{"compound": "wolframite-type NiWO4", "system": "-1.2% uniaxial strain along [100]", "method": "PBE", "remark": "doubtful", "hole mass (harmonic mean over directions) [m_e]": 2.358}